DFT results

Task: estimate the HSE06+D3(BJ) result for a 2D sheet of BiSbSeTe₂ (R-3m) (2-layer).
Answer: ionization energy 5.4 eV

Q: What does BEEF-vdW give for a Cᵢ[0] center in YCu₄Ga₈ (C2/m) (26-atom supercell)?
A: The electronic density of states near the Fermi level (within about 0.4 eV) is 0.278 states/eV per atom.